the TiO2(112) (I41/amd)/rhombohedral NaLuS2(10-14) interface was studied in r²SCAN+rVV10, where its work of separation equals 1.09 J/m², its shortest distance across equals 2.11 Å and its interface dipole equals 1.05 eV.
the orthorhombic BaBr2(100)/cubic FeSi(100) heterojunction was studied in r²SCAN+rVV10 with HSE06 band edges, where its valence offset (film less substrate) equals -2.10 eV and its conduction offset (film less substrate) equals 1.64 eV.
Within r²SCAN+rVV10, P-4m2 HgCdTe2(100) [zincblende (110)] on Fd-3m MgAl2O4(110) is found to have a work of separation of 0.50 J/m², a shortest distance across of 2.20 Å and an interface dipole of 0.14 eV.
Within r²SCAN+rVV10, GaS/SiH bilayer is found to have a binding energy of 8.25 meV/Å², a spacing of 2.754 Å and an interface dipole of -0.005 eV.
Within r²SCAN+rVV10 with HSE06 band edges, the monoclinic InGa3N4(010) [wurtzite (11-20)]/TiO2(112) (I41/amd) heterojunction is found to have a valence offset (film less substrate) of 1.42 eV and a conduction offset (film less substrate) of 0.02 eV.
Ag/Ir was studied in DFT-r2SCAN, where its interface energy equals 1.067 J/m² and its work of separation equals 2.364 J/m².
a cubic Co2FeAl(100) contact to cubic ZnTe(100) was studied in r²SCAN+rVV10 with HSE06 band edges (remark: this method failed a lab check: a barrier's change between two metals on one substrate), where its electron barrier equals 1.52 eV and its hole barrier equals 0.51 eV.
Within DFT-HSE06, the cubic ZnS(110)/cubic AlP(110) heterojunction is found to have a valence offset (film less substrate) of -0.72 eV.
the orthorhombic PtGe2(010)/cubic ScSb(100) interface was studied in r²SCAN+rVV10, where its work of separation equals 1.26 J/m², its shortest distance across equals 2.81 Å and its contact potential equals 0.45 eV.
Within r²SCAN+rVV10 with HSE06 band edges, a cubic RuAl(110) contact to cubic ZnAl2S4(110) (remark: this method failed a lab check: a barrier's change between two metals on one substrate) is found to have an electron barrier of 0.88 eV and a hole barrier of 2.53 eV.
Within r²SCAN+rVV10, the orthorhombic CsO(010)/hexagonal BaAgP(11-20) interface is found to have a work of separation of 0.86 J/m², a shortest distance across of 2.46 Å and an interface dipole of -1.57 eV.
an interstitial chlorine atom at the interface of AlN grown on (0001)-oriented GaN (2.85×10¹⁴ cm⁻²) was studied in DFT-r2SCAN, where its segregation energy (from the interior of GaN) equals -0.21 eV, its segregation energy (from the interior of AlN) equals -0.47 eV and its partition energy (inside AlN less inside GaN) equals 0.26 eV.
an amorphous Si0.8Y0.2O1.63N0.18/GaN stack was studied in DFT-r2SCAN (remark: a learned potential made the glass), where its insulator density equals 2.826 g/cm³ and its insulator's optical permittivity equals 2.561.
Within DFT-r2SCAN, the interface between largely disordered Ba3Ir and amorphous HfO2 (remark: a learned potential made the glass) is found to have a work function of the parted electrode of 2.381 eV and a unrelaxed work of separation of 2.532 J/m².
Within r²SCAN+rVV10, Pmmn RuB2(100) on I222 Ag2BaSnS4(010) (remark: this method failed a lab check: work of separation) is found to have a work of separation of 1.42 J/m².
6H-SiC(000-1) with a CuZn overlayer was studied in r²SCAN with HSE06 band edges (remark: this method failed its lab check), where its electron barrier equals 2.58 eV and its hole barrier equals 0.33 eV.
the In0.0625Al0.125Ga0.8125As–Ga0.5Al0.5As heterointerface, pseudomorphic on GaAs(001) was studied in HSE06+SOC, where its electron barrier from the first layer into the second equals 0.349 eV, its hole barrier from the first layer into the second equals 0.248 eV, its calculated first layer's gap equals 1.359 eV and its calculated second layer's gap equals 1.956 eV.
the hexagonal TaB2(10-12)/cubic MnO(100) interface was studied in r²SCAN+rVV10 (remark: this method failed a lab check: work of separation), where its work of separation equals 2.60 J/m².
WSi2N4/GaTe bilayer was studied in r²SCAN+rVV10, where its binding energy equals 15.88 meV/Å², its spacing equals 3.638 Å and its interface dipole equals -0.111 eV.
c-BN(001) with a Re3B overlayer was studied in r²SCAN with HSE06 band edges (remark: this method failed its lab check), where its electron barrier equals 3.23 eV and its hole barrier equals 2.55 eV.
baddeleyite-structured ZrO2(−111) with a Mo(110) overlayer was studied in r²SCAN+rVV10, where its spacing equals 1.49 Å.
Ni as an interstitial at the interface of SiO2 on Si(001), rough model (1.69×10¹⁴ per cm²) was studied in DFT-r2SCAN (remark: energies inside the insulator are largely the cost of charging the slab; an idealized interface; this method failed its lab check), where its energy relative to the main interface site (as an interstitial, in the interior of Si) equals 0.15 eV, its energy relative to the main interface site (as an interstitial, in the interface) equals 0.00 eV, its energy relative to the main interface site (in place of O, in the interior of SiO2) equals 2.35 eV and its energy relative to the main interface site (as an interstitial, in the interior of SiO2) equals 3.10 eV.
Within HSE06+SOC, Zn0.9375Cd0.0625S0.375Se0.625/GaAs on GaAs(110) is found to have a hole barrier from the first layer into the second of -1.097 eV, a calculated first layer's gap of 2.370 eV and a calculated second layer's gap of 1.304 eV.
a cubic PrHg(100) contact to monoclinic InGa3N4(010) [wurtzite (11-20)] was studied in r²SCAN+rVV10 with HSE06 band edges (remark: this method failed a lab check: a barrier's change between two metals on one substrate; 4f levels left out), where its electron barrier equals 0.53 eV and its hole barrier equals 1.66 eV.